With DLPNO-CCSD(T)/CBS//B3LYP-D4 plus ωB97M-V/SMD solvation, we obtain for Si nitride Si-N bond cleavage by HF2⁻ (Si(NH2)2(OH)-NHSiH3 cluster, aqueous phase) (no further explicit waters, etchant at 1 mol/L, an alternative to the lowest path found, associative path) (remark: this method missed its lab check; with so few waters the barrier may be far off; ωB97M-V's Si-N barriers are far below those from measured etch rates) an effective activation Gibbs energy at 25 °C (maximum rise above the lowest preceding minimum, reactants included) of 96.7 kJ/mol.